When the reaction Ru(EtCp)2 → C14H17Ru* + H* (dissociative adsorption) on Ir(111) surface, no adsorbates or surface termination groups (1.02 nm² supercell) is calculated with RPBE//r2SCAN+rVV10 (remark: not checked against measurements; the product has a lower form), the reaction energy (from the separated reactants to the product, at the best site found) is 1.28 eV.